{"formula": "ZnAs2O4", "sg": "P42/mbc", "case": "at 600 K", "xc": "DFT-r2SCAN", "median mean free path of heat-carrying phonons [nm]": 7.0, "thermal-conductivity-weighted median phonon group velocity [km/s]": 2.4, "median τ_ph (heat carriers) [ps]": 2.9}